DFT results

| Compound | Space group | Theory | E_form [eV per atom] |
|---|---|---|---|
| IrInSe3 | #148 | r²SCAN | -0.5 |
| CoHg2KO4 | #23 | r²SCAN+U | -0.9 |
| Tl3BiNp2S6 | C2/m | r²SCAN+rVV10 | -1.2 |
| C13H20BrNO2 | #2 | r²SCAN+rVV10 | -0.2 |
| In3Cu2 | #164 | r²SCAN | 0.0 |
| BiAlSe2 | R-3m | r²SCAN+rVV10 | -0.7 |
| ZnCu3Ir | #11 | r²SCAN | 0.0 |
| PoCl6F2 | #2 | r²SCAN+rVV10 | -0.9 |